tin germanide SnGe₂ in P3m1, Sb atom occupying a Sn lattice site (site 2 of 2), sublattice concentration 1/8
functional: GGA-PBEsol
substitution energy: 0.47 eV

Ta3S4 in C2/m
functional: DFT-LDA
remark: doubtful: it includes the strain energy of another functional's geometry
formation energy: -1.16 eV/atom

ordered W₀.₅Mo₀.₅ in Pmm2, (010) slab, thickness t = 20.0 Å
functional: GGA-PBEsol
mean distance to the nearest neighbour: 2.688 Å
distance between the film's outermost nuclei: 17.67 Å
shortest distance between two atoms: 2.642 Å

wurtzite zinc(II) sulfide in P6₃mc, (112̄0) slab, thickness t = 5.8 Å
functional: HSE06@PBE
ionization energy: 7.07 eV
observed: ZnS (phase not stated): ionisation energy = 7.5 eV (photothreshold)

Ti₄CrFe₂Ni intermetallic in R3m, (112̄0) slab, thickness t = 4.2 Å
functional: GGA-PBE
remark: doubtful
density of states within about 0.2 eV of the Fermi level: 1.435 states/eV per atom

CoCu3 in Pm-3m, (111) surface, 8.2 Å film
functional: SevenNet-0 (machine-learned potential)
surface energy: 1.42 J/m2

ordered Na₁.₂₅Li₀.₇₅O in P4̄3m
functional: GGA-PBE
highest zone-centre vibration of the computed cell: 429.3 cm⁻¹

ordered Mg₀.₅Zn₀.₅F₂ in Cmmm, (100) slab, thickness t = 13.4 Å
functional: SevenNet-l3i5+D3(BJ) (machine-learned potential)
surface energy: 0.65 J/m2

NaCl-type caesium fluoride, (110) slab, thickness t = 8.5 Å
functional: GGA-PBEsol
ionization energy: 5.19 eV

zinc-blende Si₀.₅Ge₀.₅, (110) slab, film thickness: 3.9 Å, termination: H
functional: GGA-PBEsol
surface energy relative to the bulk and H2 molecules: 0.254 J/m²

InTe (indium(II) telluride) in R3m, nanosheet, thickness of 2 layers
functional: PBE+D3(BJ)
mean distance to the nearest neighbour: 2.815 Å
height between the outermost atoms: 14.29 Å
mean spacing of the layers: 8.704 Å

ZnGeTe₃ in Pm
functional: PET-OMAD-S (machine-learned potential)
highest zone-centre vibration of the computed cell: 185.5 cm⁻¹

HfZr₂CN₂ in P3̄m1
functional: PET-OMat-S (machine-learned potential)
formation energy: -1.57 eV/atom

RuIn₃ intermetallic in P4₂/mnm, (001) slab, thickness t = 10.8 Å
functional: GGA-PBEsol
work function: 4.28 eV

ScIn₃Si₄O₁₄ in C2
functional: GGA-PBEsol
mean distance from In to its 6 nearest neighbours: 2.174 Å
mean distance from Sc to its 6 nearest neighbours: 2.123 Å

TaNbN2 in P-6m2
functional: PET-OMat-S (machine-learned potential)
bulk modulus: 338 GPa